First-principles data

According to r2SCAN+rVV10, an m-ZrO2 (100) slab in vacuum (P21/c, 6 cation layers) (with 1 adsorbed H2O per face in a 28 Å² surface unit cell) (remark: not checked against measurements) has a change from the bulk in the spacing between cation layers 1 and 2 (counted from the surface, mean of both faces) of 0.3 %, a change from the bulk in the spacing between cation layers 2 and 3 (counted from the surface, mean of both faces) of 0.2 % and a change from the bulk in the spacing between cation layers 3 and 4 (counted from the surface, mean of both faces) of -0.1 %.
At the r2SCAN+rVV10 level, an unsupported 12-cation-layer HfO2 (210) slab cleaved from the antipolar Pbca phase (bare slab, Miller indices for a 10.0 × 5.2 × 5.0 Å cell) (remark: this method missed its lab check) shows a change from the bulk in the spacing between cation layers 1 and 2 (counted from the surface, mean of both faces) of -17.7 %, a change from the bulk in the spacing between cation layers 2 and 3 (counted from the surface, mean of both faces) of 8.1 %, a change from the bulk in the spacing between cation layers 3 and 4 (counted from the surface, mean of both faces) of -4.5 %, a change from the bulk in the spacing between cation layers 4 and 5 (counted from the surface, mean of both faces) of 1.5 %, a change from the bulk in the spacing between cation layers 5 and 6 (counted from the surface, mean of both faces) of -0.9 % and a change from the bulk in the spacing between cation layers 6 and 7 (counted from the surface, mean of both faces) of 0.6 %.